Simulation summary

1. clinopyroxene SrMnGe₂O₆(110) surface: r2SCAN+U surface energy γ 0.79 J m⁻²
2. AgCuInGaTe₄ in I4̄, neutral V_Ag defect, at the Ag-rich extreme: DFT-r2SCAN E_f 0.39 eV
3. BiScO4 in I41md: DFT-HSE06 theoretical min. direct gap 1.36 eV, theoretical band gap with SOC 1.39 eV
4. In2Si2O7 in C2/m: G0W0 with the Bethe-Salpeter equation (from r2SCAN) theoretical G0W0+BSE optical gap 5.24 eV, G0W0-BSE energy of the first direct exciton 5.30 eV, theoretical excitonic binding energy entering the optical bandgap 0.47 eV